[WC] monoclinic Ga4CdP4S (Cm, #8), Ti atom occupying a Ga lattice site (site 2 of 4), 1 in 12: net magnetic moment of the simulation cell (spin only) = 1 μ_B, maximum spin magnetic moment on a single atom = 0.596 μ_B
[r²SCAN] CdSnAs2 (P-4m2), neutral As vacancy, 32-atom cell: calculated electronic gap between occupied and empty levels = 0.000 eV
[r²SCAN] rhombohedral vanadium niobium tantalum carbide (V2NbTa2C5) (R3m, #160), neutral Nb on the Ta site (site 2 of 2), 40-atom cell, from the pure elements: E_f = 0.09 eV
[rev-vdW-DF2] orthorhombic BrCl (bromine monochloride) (Cmcm, #63), neutral Cl on the Br site, 32-atom cell: calculated widest DOS gap near the Fermi level EF = 1.578 eV, calculated electronic gap between occupied and empty levels = 1.578 eV
[HSE06] hexagonal potassium zinc antimonide (KZnSb) (P63/mmc, #194), (11-20) face, 4.5 Å film: calculated energy gap = 1.95 eV
[r²SCAN] Hg2Zn3S2Te3 (Imm2), (010) surface, 8.5 Å film: CBM depth below vacuum = 4.08 eV
[MACE-MPA-0 (machine-learned potential)] monoclinic PbSr2C3O9 (C2, #5) (remark: doubtful: the cell and its end members may not have kept one structure): mixing energy relative to PbCO3 and SrCO3 in the R32 structure = 0.279 meV atom⁻¹
[r²SCAN] tetragonal calcium palladium aluminum germanide (Ca2Pd3Al4Ge) (P-4m2, #115), Sr atom occupying a Ca lattice site, 1 in 8: cell length a = 4.248 Å, lattice constant c = 10.63 Å, mean distance between the dopant and its 16 nearest neighbours = 3.349 Å, change in average atomic volume = 0.735 %